{"compound": "Ra3Ge4Se", "space_group": "I4/mcm", "method": "r2SCANh", "computed band gap [eV]": 1.35}
{"compound": "In4AsP3", "space_group": "P-43m", "method": "r2SCAN+rVV10", "elongation of the equilibrium shape": 1, "flatness of the equilibrium shape": 1, "share of the equilibrium shape on its main form of face [%]": 95, "mean surface energy of the equilibrium shape [J/m²]": 0.81, "formation energy of a 5 nm particle [eV per atom]": -0.176, "sphericity of the equilibrium shape": 0.92}
{"compound": "TaMoCN", "space_group": "Pmm2", "system": "start: r²SCAN", "method": "G0W0@r2SCAN", "quasiparticle weight Z at the Fermi level by G0W0 from r2SCAN": 0.73, "narrowing of the bands at the Fermi level by G0W0 from r2SCAN [%]": -6, "occupied bandwidth by G0W0 from r2SCAN [eV]": 8.64}
{"compound": "MgZnSi2N4", "space_group": "Pc", "system": "(110) facet", "method": "r²SCAN", "remark": "may be polar", "surface energy [J/m²]": 2.36}
{"compound": "BiSc2SbO6", "space_group": "R3", "method": "r²SCAN", "bulk modulus [GPa]": 42}
{"compound": "Sc4Mg23", "space_group": "F-43m", "system": "(110) surface", "method": "r²SCAN", "work function [eV]": 3.64}
{"compound": "PbCu4Au3O12", "space_group": "Im-3", "method": "r²SCAN", "net magnetic moment [μB per atom]": 0.00}
{"compound": "K8Sc9Zr18O18N18", "space_group": "Cm", "method": "r²SCAN", "volume [Å³ per atom]": 13.1}